{"compound": "ScHfIrPd", "space_group": "F-43m, cubic", "system": "(110) surface, 6.9-Å-thick slab", "method": "HISS+SOC", "workfunction [eV]": 4.0}
{"compound": "Sn3GeSSe7", "space_group": "Cm", "system": "sheet, 1 layer", "method": "r²SCAN+D3(BJ)", "remark": "doubtful", "conduction-band effective mass [m0]": 0.35}
{"compound": "ordered In0.5Al0.5Bi", "space_group": "I-42d, tetragonal", "system": "(110) surface, 4.6-Å-thick slab", "method": "HSE06 hybrid DFT", "theoretical band gap [eV]": 1.4}
{"compound": "Cd7S3SeTe3", "space_group": "Cm, monoclinic", "system": "point defect I_Te (site 1 of 3), site fraction 1/9", "method": "HSE06 hybrid DFT", "remark": "doubtful", "theoretical widest gap in the density of states around EF [eV]": 0.454}
{"compound": "thortveitite-type Y2Si2O7", "system": "Mn substituting for Y, 1 in 6", "method": "r2SCAN meta-GGA", "remark": "doubtful", "theoretical widest gap in the density of states around EF [eV]": 1.759}
{"compound": "CoNiCu4", "space_group": "R-3m, rhombohedral", "system": "(11-20) surface, 3.8-Å-thick slab", "method": "r2SCAN meta-GGA", "remark": "doubtful: it includes the strain energy of another functional's geometry", "surface energy per unit area [J m-2]": 1.4}
{"compound": "MgTl2Cl4", "space_group": "C2/m, monoclinic", "system": "point defect O_Cl (2-fold site), 8.33% O-doped", "method": "RS-DDH", "theoretical widest gap in the density of states around EF [eV]": 2.325, "theoretical highest occupied to lowest unoccupied eigenvalue gap [eV]": 2.286, "M_tot per cell [μ_B]": 1, "largest local spin magnetic moment μ_spin [μ_B]": 0.275}
{"compound": "ordered NiTe0.5Se1.5", "system": "point defect V_Te[0] in a sheet, supercell size: 36 atoms", "method": "HSE06 hybrid DFT", "electronic density of states near the Fermi level (within about 0.4 eV) [states/eV per atom]": 0.204}
{"compound": "ordered AgInS0.5Te1.5", "space_group": "C2, monoclinic", "system": "point defect As_S, site fraction 1/4", "method": "WC", "remark": "doubtful: it includes the strain energy of another functional's geometry", "ΔE_sub [eV]": 1.4}
{"compound": "Sc9Ga3O2", "space_group": "P-3m1", "system": "neutral Sc vacancy (13-fold site), 28-atom cell, from the pure elements", "method": "MACE-MPA-0 (machine-learned potential)", "defect formation energy [eV]": 1.0}
{"compound": "Te", "space_group": "P212121", "system": "(010) surface, 12.7 Å film", "method": "WC", "remark": "doubtful: it includes the strain energy of another functional's geometry", "surface energy per unit area [J m-2]": 0.2}
{"compound": "AgInTeSe", "space_group": "P2_1, monoclinic", "method": "DFT (PBEsol)", "E_mix (ref. AgInTe2 and AgInSe2, both P21) [meV atom⁻¹]": 8.976}
{"compound": "PdIn", "space_group": "Pm-3m, cubic", "system": "point defect Al_In, site fraction 1/16", "method": "DFT (PBEsol)", "ΔE_sub [eV]": -0.5}
{"compound": "Ti2ZrMoTe8", "system": "point defect V_Ti[0] in a sheet, supercell size: 24 atoms", "method": "mBEEF", "remark": "not the ground state", "workfunction [eV]": 5.5}
{"compound": "Fe8Co2Si", "space_group": "C2/m, monoclinic", "system": "(100) surface, 20.6-Å-thick slab", "method": "HSE06 hybrid DFT", "remark": "doubtful: it includes the strain energy of another functional's geometry", "surface energy per unit area [J m-2]": 2.4}
{"compound": "Sc3CuZn3Si2", "space_group": "P-62m, hexagonal", "system": "(10-10) surface, 5.5-Å-thick slab", "method": "r²SCAN+D3(BJ)", "electronic density of states near the Fermi level (within about 0.2 eV) [states/eV per atom]": 0.566}